Simulation summary

[r2SCAN-D4//ωB97X-D3(BJ)] gas-phase dissociative ionization e⁻ + SiH3(nBu) → SiH2(nBu) + H⁺ + 2 e⁻ (remark: not checked against measurements): thermochemical reaction threshold ΔE(0 K) = 17.35 eV